Relaxed structures from a DFT study of interstitial O near the interface of amorphous SiO2 on amorphous InGaZnO4 (model 2)

They can include metastable forms and reference structures, such as a clean host or a free molecule. Learned potentials proposed many of the starting structures, and made any amorphous part.

A periodic cell (Ga20In20O151Si35Zn20, charge -1, net moment 1 μB), relaxed in HSE06:
246
Lattice="11 0 0 0 11 0 0 0 26.7144" pbc="T T T"
O 6.48 0.919 0.151
Zn 8.918 1.576 0.176
O 1.464 6.898 0.163
O 6.924 6.6 0.579
Zn 5.373 10.488 0.582
Zn 10.759 3.719 0.728
O 9.521 10.916 0.91
O 6.676 9.09 0.971
Zn 2.862 7.86 1.209
Ga 2.413 10.749 1.25
O 6.999 4.136 1.328
O 9.921 8.273 1.373
O 4.145 6.554 1.715
Zn 0.017 6.722 1.718
Zn 2.428 2.722 1.795
O 9.486 2.676 1.841
O 1.564 9.248 1.806
O 4.108 0.079 1.882
O 1.168 4.225 1.967
O 1.537 1.08 2.183
In 8.433 9.484 2.243
Zn 10.46 1.036 2.478
O 9.708 5.508 2.534
In 5.981 6.745 2.536
O 3.651 3.562 2.945
In 8.044 3.553 3.078
O 1.471 6.934 3.054
In 2.977 5.493 3.151
O 7.612 7.82 3.411
Ga 4.586 10.392 3.533
O 8.973 0.005 3.565
O 6.672 2.172 3.671
Ga 1.654 8.688 3.672
In 0.117 3.982 3.759
O 6.986 5.327 3.782
O 3.549 8.887 3.794
O 6.393 10.292 3.811
Ga 8.774 6.306 3.935
Zn 4.838 2.552 4.061
O 0.19 1.948 4.234
Zn 1.908 1.027 4.348
O 4.548 6.399 4.418
Ga 7.385 0.74 4.575
O 3.892 0.769 4.554
O 0.976 10.16 4.62
O 9.301 4.221 4.693
Zn 10.187 0.333 5.135
Zn 6.936 8.751 5.133
O 1.576 4.837 5.158
O 9.773 7.121 5.191
Ga 5.821 5.297 5.371
Ga 3.76 7.825 5.465
O 4.61 3.822 5.617
O 1.829 7.918 5.614
O 8.697 1.463 5.748
O 5.067 9.113 6.007
Ga 2.812 3.782 6.139
O 8.282 9.708 6.143
O 6.681 6.86 6.219
O 6.231 1.035 6.34
O 2.373 1.974 6.26
In 0.327 6.441 6.281
O 7.09 4.341 6.477
Ga 1.147 9.596 6.474
In 4.377 0.14 6.551
In 9.13 3.349 6.588
O 0.067 0.106 6.91
O 3.988 6.783 7.056
Zn 7.944 0.474 7.349
Zn 6.229 2.791 7.317
O 2.734 10.023 7.307
Ga 0.966 1.605 7.43
Ga 7.781 5.903 7.38
O 9.576 5.366 7.498
Zn 5.569 7.857 7.535
O 10.956 8.469 7.549
Ga 9.117 8.885 7.509
O 10.945 3.104 7.604
O 2.882 4.191 7.922
O 8.077 2.362 8.219
O 1.149 6.193 8.276
Ga 3.04 6.01 8.388
O 8.217 7.557 8.435
O 4.471 0.688 8.639
Zn 0.068 4.602 8.85
O 8.502 10.196 8.777
Zn 3.419 2.578 8.882
O 1.752 1.489 9.089
O 5.482 3.104 9.082
O 7.176 5.391 9.123
O 5.443 8.831 9.114
In 3.558 9.812 9.21
Ga 0.713 7.915 9.291
O 2.639 7.845 9.632
Ga 8.766 6.211 9.836
Ga 8.638 2.75 9.892
O 4.177 5.777 9.864
Ga 5.688 4.703 9.964
Zn 9.964 10.612 9.998
In 7.215 8.989 10.139
O 0.632 9.651 10.11
O 9.992 1.549 10.189
O 9.439 4.424 10.334
O 10.362 7.142 10.262
In 5.293 1.364 10.489
Ga 0.726 2.05 10.468
O 1.032 3.879 10.798
O 3.728 2.713 10.876
O 3.548 10.684 11.115
O 7.414 2.132 11.175
Ga 3.668 7.131 11.152
O 7.904 7.172 11.208
O 6.187 10.597 11.29
O 8.835 9.767 11.48
Ga 2.723 3.981 11.63
O 5.973 4.726 11.805
O 5.288 7.782 11.881
In 1.631 10.195 11.854
O 0.917 1.158 12.028
Zn 10.542 4.601 12.06
O 2.939 5.749 12.233
In 9.649 7.948 12.273
In 7.758 0.389 12.38
O 2.752 8.395 12.381
In 4.606 9.622 12.59
Zn 6.904 3.335 12.763
In 6.671 6.418 12.766
O 10.766 6.302 12.858
Zn 1.439 7.112 13.137
O 0.265 9.063 13.324
O 6.166 1.701 13.435
O 2.579 3.471 13.398
O 10.376 3.245 13.625
O 8.091 4.492 13.764
In 1.138 1.969 13.89
O 8.134 7.466 13.87
O 2.045 10.854 13.961
O 8.386 10.921 14.187
In 3.433 5.1 14.255
O 5.255 10.439 14.286
O 5.244 6.204 14.451
Si 0.909 9.908 14.58
Si 5.482 0.96 14.715
Si 9.24 3.789 14.678
O 2.107 6.514 14.974
O 4.087 1.698 15.125
O 10.81 10.926 15.191
Si 9.256 10.513 15.432
O 8.532 2.591 15.529
Si 8.098 7.782 15.454
O 3.96 8.219 15.65
Si 5.237 7.241 15.733
O 9.175 8.932 15.746
O 1.61 2.53 15.761
O 9.956 4.702 15.842
O 6.548 8.146 15.795
O 1.408 8.927 15.755
Si 2.446 7.733 15.983
O 6.386 1.136 16.052
Si 3.136 2.47 16.149
O 3.809 4.05 16.211
O 8.404 6.602 16.492
Si 7.843 1.564 16.571
O 8.786 0.277 16.761
O 5.015 6.279 17.017
Si 9.407 5.52 17.122
Si 4.746 4.742 17.397
O 6.144 3.987 17.455
O 2.392 7.261 17.511
O 3.201 1.899 17.649
O 7.763 2.139 18.077
O 10.526 6.229 18.054
O 8.582 4.623 18.173
O 0.752 0.755 18.313
Si 7.361 3.633 18.47
Si 2.05 1.678 18.754
O 3.989 4.606 18.794
Si 2.535 7.762 19.03
O 2.906 9.325 19.113
O 9.803 9.764 19.142
O 1.468 3.091 19.273
Si 10.837 0 19.431
Si 10.826 6.493 19.631
O 3.688 6.974 19.817
O 1.154 7.392 19.754
O 2.881 0.876 19.901
O 6.927 3.729 19.997
Si 3.833 5.423 20.188
O 10.008 1.117 20.279
Si 2.508 10.358 20.302
O 0.046 5.055 20.372
O 9.7 7.414 20.36
O 0.919 10.323 20.432
Si 9.289 8.974 20.502
Si 1.227 3.962 20.614
O 7.703 9.044 20.845
O 2.57 4.798 20.956
O 5.135 5.333 21.089
Si 6.401 4.388 21.366
O 7.818 0.553 21.744
Si 9.438 0.574 21.704
O 3.122 9.896 21.698
O 9.825 9.957 21.738
O 0.981 2.901 21.804
O 7.54 5.349 21.948
O 5.666 9.961 22.053
Si 7.252 10.046 22.07
O 5.886 3.176 22.287
O 4.232 1.052 22.614
Si 4.273 10.44 22.671
O 10.059 1.487 22.876
Si 0.43 2.298 23.191
O 8.732 7.456 23.226
Si 4.985 2.305 23.281
Si 8.223 5.916 23.298
O 9.621 5.11 23.413
O 7.78 9.755 23.576
O 3.83 3.224 23.978
O 1.348 1.29 24.082
O 4.048 9.806 24.131
O 0.349 3.519 24.222
Si 8.819 8.708 24.266
O 5.953 1.688 24.408
O 7.264 5.626 24.533
O 0.914 5.998 24.496
Si 10.701 4.938 24.567
O 10.251 9.27 24.708
O 3.117 7.412 24.886
Si 4.102 8.644 25.25
O 5.618 8.099 25.408
Si 2.116 6.307 25.535
Si 3.608 3.479 25.557
Si 1.262 1.416 25.713
O 8.189 8.221 25.685
O 2.967 4.927 25.811
Si 6.282 2.17 25.922
O 7.754 2.88 25.956
O 10.009 4.937 26.057
O 2.566 2.36 26.231
O 10.933 2.049 26.335
O 5.039 3.212 26.279
In 7.881 4.978 26.333
O 1.481 10.91 26.315
Si 6.826 7.995 26.479
O 3.755 9.298 26.689
In 10.758 9.508 26.686

A periodic cell (Ga40In40O301Si70Zn40, charge +1, net moment 1 μB), relaxed in HSE06:
491
Lattice="11 11 0 -11 11 0 0 0 26.7144" pbc="T T T"
In -2.679 5.662 0.025
In -0.1 9.121 0.043
O -7.467 9.079 0.122
O 3.413 9.107 0.103
O -4.088 12.422 0.121
O 6.957 12.39 0.135
In -2.632 16.684 0.065
In 0.013 20.039 0.062
Zn 9.014 12.149 0.223
Zn -2.032 12.189 0.196
O -3.788 3.88 0.52
O -3.792 14.907 0.535
Zn -0.315 3.528 0.618
Zn -0.302 14.52 0.636
O -4.25 6.874 0.744
O 6.781 6.873 0.807
O -4.187 9.437 0.922
Zn -5.141 11.089 0.908
O 6.802 9.424 0.98
O -1.315 10.596 0.982
O 9.763 10.555 0.99
Zn 5.881 11.104 0.963
Ga -8.456 10.542 1.11
Ga 2.501 10.579 1.113
Zn 2.429 7.682 1.153
Zn 2.7 18.587 1.228
O -1.2 18.844 1.327
O 4.194 6.794 1.404
O -1.182 7.909 1.391
O 4.217 5.483 1.541
Zn 2.308 2.591 1.696
O -1.526 13.406 1.747
Zn 2.323 13.618 1.72
O 4.007 17.283 1.712
O -1.495 2.409 1.782
O 1.387 9.244 1.849
O -6.769 11.036 1.806
O 4.215 11.028 1.789
O 1.468 20.191 1.813
O -1.938 5.331 2.029
O 0.963 15.107 2.038
O 0.957 4.103 2.054
O -1.93 16.326 2.076
O -9.368 11.876 2.157
O 1.616 11.907 2.159
Zn -0.243 6.532 2.307
In 8.568 9.242 2.272
In -2.495 9.26 2.295
Zn -0.228 17.521 2.292
Zn -0.432 0.742 2.442
Zn -0.472 11.785 2.438
In -3.129 3.435 2.585
In -5.238 6.684 2.6
In -3.105 14.441 2.599
In 5.943 6.754 2.712
O 1.634 6.828 2.83
O 1.541 17.851 2.927
O -7.531 14.327 2.981
O 3.51 14.371 2.965
In 2.897 16.298 3.217
In 2.751 5.175 3.393
O 6.589 13.019 3.378
O -4.402 13.058 3.423
O -3.5 7.652 3.468
O 7.622 7.681 3.545
Ga -6.431 10.288 3.487
Ga 4.557 10.302 3.475
O 8.928 10.832 3.542
O -4.233 5.088 3.631
Ga 1.64 8.612 3.647
O -2.066 10.85 3.55
Ga 1.651 19.599 3.642
O -7.453 8.783 3.736
O 3.534 8.793 3.706
O -4.182 16.104 3.691
In 0.006 3.586 3.81
Ga -2.478 5.989 3.776
O -4.633 10.214 3.785
O 6.349 10.204 3.789
In 0.12 14.656 3.869
Ga -2.399 16.947 3.86
Zn -6.212 13.414 4.03
Zn 4.796 13.426 4.016
O 0.157 1.635 4.243
O 0.153 12.674 4.238
O 4.464 6.315 4.258
O -0.846 6.657 4.341
Zn -9.083 11.829 4.269
Zn 1.905 11.854 4.271
O -1.889 4.069 4.38
Ga -3.643 11.694 4.443
Ga 7.355 11.686 4.432
O -1.828 15.057 4.395
O 4.468 17.293 4.428
O -0.818 17.668 4.41
O -7.136 11.643 4.523
O 3.852 11.65 4.508
O 0.928 10.031 4.634
O 0.927 21.016 4.62
O 1.504 4.631 5.106
Zn -4.109 8.697 5.135
O 1.581 15.673 5.099
Zn 6.909 8.739 5.161
Zn -0.912 11.133 5.158
Zn 10.075 11.098 5.162
Ga -5.266 16.16 5.339
Ga 5.755 16.163 5.328
Ga 3.723 7.752 5.416
Ga -7.269 7.742 5.473
O 1.788 7.765 5.474
O -6.512 14.76 5.515
O 8.62 12.362 5.647
O 4.575 14.682 5.58
O 1.807 18.8 5.551
O -2.38 12.36 5.667
O -5.957 9.031 5.988
O 5.034 9.017 5.966
In 0.224 6.373 6.127
O -4.353 6.737 6.139
O 6.61 6.72 6.136
O -2.671 9.574 6.106
O 8.346 9.594 6.128
In 0.285 17.359 6.146
Ga 2.745 3.627 6.187
Ga 2.794 14.647 6.154
O -4.831 11.984 6.274
O 6.172 11.967 6.255
O -8.649 12.826 6.297
O 2.36 12.84 6.286
In -1.986 3.255 6.409
O -3.953 4.232 6.412
In -1.977 14.258 6.412
O -3.978 15.215 6.419
Ga 1.091 9.523 6.471
In -6.683 11.076 6.542
In 4.305 11.091 6.525
Ga 1.107 20.5 6.47
O 3.946 6.65 6.948
O 0.004 11.01 6.931
O 0.001 21.986 6.924
O 3.961 17.705 7.047
O -1.453 5.323 7.072
O -1.463 16.322 7.084
O 2.711 9.867 7.25
Ga -3.264 5.802 7.325
O -8.296 9.9 7.282
Zn -3.128 11.387 7.3
Zn 7.869 11.395 7.301
Zn -4.792 13.675 7.342
Zn 6.164 13.697 7.283
Ga -3.274 16.796 7.325
Ga 0.877 1.503 7.424
O -0.128 3.035 7.386
O -0.12 8.34 7.418
Ga 0.891 12.529 7.419
O -0.12 14.052 7.386
Zn 5.519 7.735 7.494
Zn -5.438 7.75 7.511
O -0.115 19.341 7.456
Ga -1.948 8.844 7.588
Ga -1.935 19.844 7.607
O 2.817 4.138 7.927
O 2.831 15.145 7.906
O 1.051 6.105 8.148
O 8.051 13.281 8.14
O -2.927 13.282 8.153
O 1.057 17.104 8.185
Ga 2.963 5.989 8.35
O -2.773 7.394 8.341
O -2.794 18.396 8.334
Ga 2.965 16.981 8.383
Zn -0.046 4.529 8.633
O -6.588 11.629 8.613
O 4.404 11.627 8.593
Zn -0.058 15.538 8.64
O -2.623 10.121 8.792
O 8.369 10.118 8.804
Zn -7.673 13.513 8.901
Zn 3.327 13.536 8.894
O -5.596 14.075 9.035
O 5.407 14.08 9.012
O -3.821 5.272 9.066
O 5.408 8.74 9.051
O -5.57 8.757 9.068
O -9.36 12.475 9.096
O 1.649 12.482 9.093
O -3.815 16.258 9.067
Ga 0.652 7.827 9.224
In -7.448 9.712 9.19
In 3.54 9.719 9.175
Ga 0.652 18.838 9.246
O 2.56 7.739 9.507
O 2.558 18.753 9.557
Ga -2.402 2.7 9.825
O 4.189 5.802 9.78
Ga -2.303 6.194 9.825
Ga -2.389 13.705 9.839
O 4.165 16.778 9.824
Ga -2.308 17.197 9.821
Ga -5.349 15.668 9.927
Ga 5.648 15.668 9.923
O 0.497 9.581 10.029
Zn -1.177 10.578 10.04
O -1.515 4.395 10.129
Zn 9.808 10.578 10.064
O -1.51 15.4 10.141
O 0.483 20.583 10.068
O -1.046 1.513 10.186
O -0.687 7.087 10.224
O -1.036 12.513 10.196
O -0.701 18.095 10.228
In -3.977 8.975 10.323
In 7.012 8.97 10.305
In -5.724 12.355 10.44
In 5.288 12.367 10.409
Ga 0.681 1.992 10.548
Ga 0.693 12.994 10.55
O 1.037 3.795 10.889
O -7.303 13.642 10.872
O 3.709 13.651 10.864
O 1.046 14.795 10.9
Ga 3.693 7.072 11.133
O -7.521 10.564 11.073
O 3.462 10.562 11.056
O -3.641 13.164 11.116
O 7.35 13.157 11.109
O -3.136 7.145 11.183
O -3.147 18.145 11.178
Ga 3.686 18.076 11.161
O 6.078 10.649 11.283
O -4.904 10.65 11.31
O -2.285 9.744 11.534
O 8.692 9.741 11.544
Ga 2.73 3.893 11.697
In 1.549 10.102 11.743
Ga 2.744 14.899 11.7
O 5.932 15.761 11.745
In -9.44 10.111 11.758
O -5.076 15.762 11.75
Zn -0.431 4.667 11.928
O -5.716 7.873 11.889
O 5.28 7.875 11.879
Zn -0.421 15.678 11.929
O 0.916 1.1 12.123
O 0.924 12.094 12.123
O 3.007 5.665 12.238
O 2.679 8.246 12.247
In -1.361 7.952 12.256
O 2.995 16.671 12.262
In -1.365 18.959 12.253
O 2.691 19.258 12.29
In -3.376 11.411 12.451
In 7.587 11.394 12.461
Zn -4.086 14.399 12.689
Zn 6.918 14.396 12.681
O -0.238 6.314 12.826
In -4.325 6.427 12.78
In -6.627 9.638 12.772
In 4.364 9.639 12.751
O -0.239 17.324 12.829
In -4.326 17.431 12.778
Zn 1.451 7.039 13.173
Zn 1.443 18.056 13.202
O 0.294 9.057 13.293
O 0.296 20.059 13.308
O 2.598 3.423 13.467
O -4.811 12.83 13.494
O 6.177 12.841 13.493
O 2.607 14.416 13.469
O -0.665 3.451 13.621
O -2.922 4.726 13.556
O -0.665 14.459 13.62
O -2.928 15.727 13.565
O -2.85 7.582 13.835
O 2.44 10.45 13.794
O -8.571 10.479 13.805
O -2.853 18.582 13.835
In 0.952 2.108 13.907
O -2.034 11.688 13.872
O 8.945 11.67 13.872
In 0.95 13.115 13.9
O -5.416 10.475 14.183
O 5.593 10.481 14.151
In 3.47 5.085 14.277
In 3.46 16.085 14.29
O -5.724 6.215 14.419
O 5.275 6.224 14.417
Si 1.128 9.841 14.481
Si 1.125 20.852 14.492
Si -1.831 4.078 14.591
Si -1.829 15.084 14.594
Si -5.385 11.982 14.76
Si 5.605 11.983 14.752
O -10.848 11.061 15.003
O 0.163 11.054 14.997
O 2.172 6.505 15.069
O 2.169 17.509 15.09
Si -1.476 10.959 15.163
Si 9.513 10.954 15.164
O -6.832 12.541 15.238
O 4.154 12.521 15.236
O -2.696 3 15.439
Si -2.836 8.09 15.37
O -2.018 9.467 15.359
O 8.991 9.455 15.371
Si -2.843 19.089 15.371
O -2.685 14.007 15.453
O -6.97 8.228 15.624
O 4.021 8.232 15.622
O 1.65 2.448 15.745
Si -5.701 7.226 15.719
Si 5.295 7.237 15.716
O 1.641 13.441 15.744
O -1.144 4.988 15.764
O -4.399 8.135 15.815
O 6.591 8.155 15.804
O 1.425 8.901 15.751
O -1.136 15.998 15.761
O 1.437 19.915 15.761
O -4.395 12.127 16.046
O 6.592 12.126 16.042
Si 2.516 7.762 16.051
Si -7.825 13.41 16.144
Si 3.165 13.398 16.143
Si 2.524 18.771 16.062
O 3.879 3.986 16.162
O 3.873 14.972 16.161
O -2.143 7.201 16.503
O -1.812 11.762 16.512
O 9.173 11.758 16.512
Si -3.014 12.833 16.505
Si 7.974 12.832 16.497
O -2.177 18.188 16.51
O -5.912 6.205 16.957
O 5.092 6.22 16.957
Si -1.608 5.807 17.085
Si -1.598 16.811 17.087
Si 4.661 4.741 17.43
Si 4.643 15.732 17.433
O 2.539 7.497 17.626
O 2.554 18.517 17.638
O 3.181 12.937 17.677
O -7.811 12.95 17.678
O -5.065 14.894 17.844
O -2.77 5.038 17.903
O 5.906 14.879 17.868
O -2.727 16.024 17.932
O -3.044 13.39 18.018
O 7.949 13.398 18.005
O -0.436 17.177 18.149
O -0.456 6.145 18.166
O 0.771 0.777 18.401
O 0.766 11.765 18.412
Si -3.611 3.812 18.516
Si -3.597 14.809 18.524
O 3.621 15.832 18.648
O 3.657 4.823 18.661
Si -8.962 12.764 18.786
Si 2.034 12.752 18.791
Si 2.568 7.904 19.19
O -1.118 9.763 19.247
Si 2.581 18.912 19.204
O -1.116 20.77 19.238
O 1.415 3.175 19.263
O 1.41 14.165 19.262
O 2.981 9.44 19.444
O -7.999 9.445 19.466
Si 10.87 11.046 19.546
Si -0.134 11.038 19.559
Si -0.148 6.532 19.714
Si -0.139 17.542 19.705
O 1.125 7.515 19.769
O 1.135 18.522 19.779
O 3.642 7.038 20.009
O -8.094 12.069 19.966
O 2.903 12.058 19.972
O 3.647 18.035 20.019
O -3.638 3.853 20.124
O -3.651 14.854 20.13
Si 3.787 16.444 20.146
Si 3.802 5.45 20.154
O -1.065 1.129 20.328
O -1.07 12.12 20.338
O -1.309 7.418 20.433
O -1.303 18.424 20.425
O 0.133 5.136 20.505
Si -8.437 10.597 20.524
Si 2.56 10.582 20.521
O 0.127 16.137 20.485
Si -1.705 8.982 20.585
O -10.033 10.505 20.618
O 0.964 10.497 20.633
Si 1.258 14.983 20.649
Si -1.697 19.987 20.579
Si 1.269 3.984 20.655
O 5.247 16.22 20.712
O -5.742 16.254 20.745
O -3.298 9.047 20.931
O 7.713 9.047 20.937
O 2.659 4.735 21.031
O 2.648 15.732 21.029
Si -4.514 15.441 21.368
Si 6.488 15.444 21.352
O 0.998 2.863 21.787
O -1.186 9.97 21.822
O 9.825 9.976 21.813
Si -1.605 11.582 21.776
Si 9.402 11.585 21.765
O 0.977 13.867 21.782
O -3.224 11.531 21.88
O 7.784 11.536 21.868
O 3.198 10.437 21.971
O -7.818 10.477 21.983
O -3.669 5.493 22.208
Si -3.759 10.006 22.184
Si 7.262 10.011 22.192
O -5.146 14.239 22.238
O -5.351 9.894 22.258
O 5.671 9.878 22.272
O 5.879 14.254 22.251
O -3.656 16.452 22.254
O -0.957 1.507 22.918
O -0.971 12.516 22.925
Si -6.59 10.604 22.994
Si 4.424 10.597 22.983
Si 0.457 2.258 23.169
Si 0.444 13.27 23.171
O 4.863 12.103 23.333
O -1.424 4.958 23.387
O -2.178 7.384 23.366
O -6.133 12.099 23.379
O -1.387 16.007 23.419
O -2.217 18.404 23.38
Si -2.766 5.873 23.486
Si -2.756 16.878 23.52
Si -5.713 13.629 23.597
Si 5.299 13.62 23.593
O -3.191 9.698 23.681
O 7.842 9.735 23.692
O -9.63 12.221 24.034
O 1.357 12.226 24.03
O 0.442 3.47 24.219
O 0.905 5.989 24.224
O -7.073 14.362 24.154
O 3.949 14.351 24.17
O 0.456 14.488 24.217
O 0.947 17.006 24.295
Si -2.146 8.658 24.36
O -7.059 9.893 24.353
O 3.969 9.909 24.36
Si -2.152 19.667 24.389
Si -0.258 4.881 24.47
Si -0.223 15.904 24.503
O -4.572 13.83 24.742
O 6.443 13.777 24.743
O 3.167 7.386 24.779
O -0.723 9.204 24.812
O 3.231 18.35 24.801
O -3.503 5.624 24.871
O -3.475 16.632 24.917
O -0.717 20.157 24.861
Si 2.009 6.392 25.327
Si -6.977 8.653 25.366
Si 3.97 8.672 25.376
Si 2.073 17.378 25.393
O -5.403 8.296 25.48
O 5.521 8.258 25.582
Si 1.166 12.303 25.65
Si 1.19 1.29 25.655
Si 3.436 3.547 25.676
Si 3.456 14.517 25.695
O -2.818 8.167 25.787
O 8.125 8.194 25.793
O 2.75 5.001 25.862
O 2.781 15.966 25.905
O -0.8 4.905 26.02
O -0.773 15.918 26.049
O -0.225 1.846 26.202
O 2.345 2.413 26.242
O -0.25 12.869 26.18
O 2.348 13.388 26.242
O -9.46 10.842 26.271
O 1.469 10.85 26.282
Si 6.337 13.842 26.358
Si -4.677 13.889 26.36
O 1.208 7.142 26.514
Si -4.232 8.218 26.554
Si 6.742 8.217 26.6
O -6.277 14.198 26.639
O 1.332 18.154 26.599
O 4.74 14.134 26.652
